Simulation summary

aqueous Si-O scission with the H₃PO₄/H₃O⁺ pair as the etchant (SiF₃-OSi(OH)₃ cluster for SiO₂), 3 extra explicit H2O, [preassociated etchant] = 1 M, associative mechanism; PBE0-D3(BJ)/SMD//B3LYP-D4 (remark: this method missed its lab check; in ωB97M-V/SMD it lies below a neighboring minimum, so is no barrier from that side); Gibbs free energy of the first transition state (Si-O bond formation and H transfer) relative to the separated reactants at 25 °C 30.1 kJ/mol
aqueous-phase attack of H2O on the oxide of SiGe (modeled by the Ge(OH)F₂-OSiH₃ cluster) with rupture of the Ge–O bond, model with 3 extra explicit waters, reacting associatively in pure water; PBE0-D3(BJ)/SMD//B3LYP-D4 (remark: this method missed its lab check; no saddle was found, so a constrained structure stands in for it; in ωB97M-V/SMD it lies below a neighboring minimum, so is no barrier from that side); Gibbs energy of activation Δ‡G for TS1 measured from the isolated reactants (formation of the Ge-O bond, 25 °C) 15.1 kJ/mol